α-cristobalite SiO2(101) with a single-silanol density of 4.9 nm⁻², band of the Si-O stretch of OH bonded to Si (mixed with the bend of OH bonded to Si; motion of the slab's own bonds; 5 modes per cell) at the reacting site before the step Hf-O-H* + AlMe3 → Hf-O-AlMe2* + CH4 (earlier: HfCl4 binds at O-H and loses Cl as HCl, then H2O replaces the grafted group's Cl with OH, releasing HCl (three times)), 1.6 nm² cell; rev-vdW-DF2; mean length of the stretching bonds 1.636 Å